crystal; space group; functional; remark; result; lab value
Y2CS; R-3m; r²SCAN; -; "ε∞ 14.8; ionic dielectric constant 43.0; real part of the refractive index 3.85; refractive index anisotropy (Δn) 0.564; electronic zero-frequency reflectivity R(0) 0.346; optical polarizability 15.0 Å³ per formula unit"; -
CrTiNbO6; P42nm; HSE; -; "ε∞ 5.71; real part of the refractive index 2.39; refractive index anisotropy (Δn) 0.173; electronic zero-frequency reflectivity R(0) 0.168; optical polarizability 14.1 Å³ per formula unit"; -
Ag2CoAlF7; P-1; HSE; -; "ε∞ 2.41; real part of the refractive index 1.55; refractive index anisotropy (Δn) 0.007; electronic zero-frequency reflectivity R(0) 0.047; optical polarizability 10.6 Å³ per formula unit"; -
beta-MgSO4; -; HSE; -; "ε∞ 2.43; real part of the refractive index 1.56; refractive index anisotropy (Δn) 0.005; electronic zero-frequency reflectivity R(0) 0.048; optical polarizability 5.26 Å³ per formula unit"; MgSO4 (orthorhombic): refractive index = 1.56 (at 589 nm, 298 K)
Na3Gd(CO3)3; Ama2; r2SCAN and HSE06; -; "ε∞ 2.46; ionic dielectric constant 4.71; real part of the refractive index 1.57; refractive index anisotropy (Δn) 0.045; electronic zero-frequency reflectivity R(0) 0.049; optical polarizability 15.0 Å³ per formula unit"; -
K2Hg2(SO3)Cl4; P21/m; r²SCAN; has imaginary modes; "ε∞ 3.20; real part of the refractive index 1.79; refractive index anisotropy (Δn) 0.143; electronic zero-frequency reflectivity R(0) 0.080; optical polarizability 27.9 Å³ per formula unit; highest longitudinal-optic (LO) polar mode frequency 1195 cm-1"; -
CaTi2O4; Cmcm; PBEsol+U; -; "ε∞ 4.86; ionic dielectric constant 12.7; real part of the refractive index 2.21; refractive index anisotropy (Δn) 0.011; electronic zero-frequency reflectivity R(0) 0.141; optical polarizability 10.4 Å³ per formula unit"; -
Ca2YAgS4; P2/m; r²SCAN; -; "ε∞ 5.59; ionic dielectric constant 13.4; real part of the refractive index 2.36; refractive index anisotropy (Δn) 0.054; electronic zero-frequency reflectivity R(0) 0.164; optical polarizability 25.7 Å³ per formula unit"; -
Rb6HgS4; P63mc; HSE; -; "ε∞ 3.53; real part of the refractive index 1.88; refractive index anisotropy (Δn) 0.016; electronic zero-frequency reflectivity R(0) 0.093; optical polarizability 39.8 Å³ per formula unit"; -
Y4TiSi2O9F6; Cmcm; r²SCAN; -; "ε∞ 3.13; ionic dielectric constant 8.60; real part of the refractive index 1.77; refractive index anisotropy (Δn) 0.049; electronic zero-frequency reflectivity R(0) 0.077; optical polarizability 27.6 Å³ per formula unit"; -
Sr6ScAl(BO3)6; R-3; r²SCAN; -; "ε∞ 3.07; ionic dielectric constant 7.03; real part of the refractive index 1.75; refractive index anisotropy (Δn) 0.018; electronic zero-frequency reflectivity R(0) 0.075; optical polarizability 36.7 Å³ per formula unit"; -
BeP2O6; C2221; r²SCAN; has imaginary modes; "ε∞ 2.30; real part of the refractive index 1.52; refractive index anisotropy (Δn) 0.017; electronic zero-frequency reflectivity R(0) 0.042; optical polarizability 8.23 Å³ per formula unit; highest longitudinal-optic (LO) polar mode frequency 1419 cm-1"; -
PbZnF6; R-3; r²SCAN; -; "ε∞ 2.69; ionic dielectric constant 4.59; real part of the refractive index 1.64; refractive index anisotropy (Δn) 0.031; electronic zero-frequency reflectivity R(0) 0.059; optical polarizability 9.51 Å³ per formula unit"; -
Ag2CdGeS4; Pna21; r²SCAN; -; "ε∞ 6.26; ionic dielectric constant 2.94; real part of the refractive index 2.50; refractive index anisotropy (Δn) 0.052; electronic zero-frequency reflectivity R(0) 0.184; optical polarizability 28.0 Å³ per formula unit"; -
MnTiTeO6; P-31c; r2SCAN+U and HSE06; -; "ε∞ 4.26; ionic dielectric constant 12.5; real part of the refractive index 2.06; refractive index anisotropy (Δn) 0.281; electronic zero-frequency reflectivity R(0) 0.120; optical polarizability 13.1 Å³ per formula unit"; -
Gd2NiO4; I4/mmm; r2SCAN+U and HSE06; has imaginary modes; "ε∞ 4.65; real part of the refractive index 2.16; refractive index anisotropy (Δn) 0.103; electronic zero-frequency reflectivity R(0) 0.134; optical polarizability 11.3 Å³ per formula unit; highest longitudinal-optic (LO) polar mode frequency 795 cm-1"; -
Ca2MgWO6; P21/c; HSE; -; "ε∞ 3.87; real part of the refractive index 1.97; refractive index anisotropy (Δn) 0.024; electronic zero-frequency reflectivity R(0) 0.106; optical polarizability 13.5 Å³ per formula unit"; -
GeSi3O8; P3221; r²SCAN; -; "ε∞ 2.50; ionic dielectric constant 2.32; real part of the refractive index 1.58; refractive index anisotropy (Δn) 0.012; electronic zero-frequency reflectivity R(0) 0.051; optical polarizability 12.3 Å³ per formula unit"; -
BaCo2V2O8; R-3; r2SCAN+U and HSE06; -; "ε∞ 4.08; ionic dielectric constant 7.00; real part of the refractive index 2.02; refractive index anisotropy (Δn) 0.068; electronic zero-frequency reflectivity R(0) 0.114; optical polarizability 20.2 Å³ per formula unit"; -
Rb2PtH4; P42/mnm; HSE; -; "ε∞ 2.66; real part of the refractive index 1.63; refractive index anisotropy (Δn) 0.023; electronic zero-frequency reflectivity R(0) 0.058; optical polarizability 12.3 Å³ per formula unit"; -
K2MnSe2; Ibam; HSE; -; "ε∞ 3.81; real part of the refractive index 1.95; refractive index anisotropy (Δn) 0.158; electronic zero-frequency reflectivity R(0) 0.104; optical polarizability 17.0 Å³ per formula unit"; -
In2ZrBr6; P4/mnc; r2SCAN and r2SCAN+rVV10; has imaginary modes; "ε∞ 4.87; real part of the refractive index 2.21; refractive index anisotropy (Δn) 0.026; electronic zero-frequency reflectivity R(0) 0.142; optical polarizability 38.0 Å³ per formula unit; highest longitudinal-optic (LO) polar mode frequency 255 cm-1"; -
LaCrOS2; Pnma; r2SCAN and PBEsol+U; -; "ε∞ 9.04; ionic dielectric constant 10.6; real part of the refractive index 3.01; refractive index anisotropy (Δn) 0.476; electronic zero-frequency reflectivity R(0) 0.251; optical polarizability 15.4 Å³ per formula unit"; -
Ba2GeSe4; P21/m; r2SCAN and r2SCAN+rVV10; -; "ε∞ 5.49; ionic dielectric constant 9.90; real part of the refractive index 2.34; refractive index anisotropy (Δn) 0.076; electronic zero-frequency reflectivity R(0) 0.162; optical polarizability 30.7 Å³ per formula unit"; -